Computed values

At the PBEsol level, Ir self-diffusion along the coincidence interface of Ir(111) with Ti-terminated TiN(111) (near-coincidence 16:13 cell, rotated through 13.9°, TiN layer under 0.8% and 0.8% in-plane strain) (remark: the same calculation in r2SCAN missed its lab check; an idealized interface; metastable, as the host can rebuild around the defect) shows a V_Ir formation energy of 1.47 eV.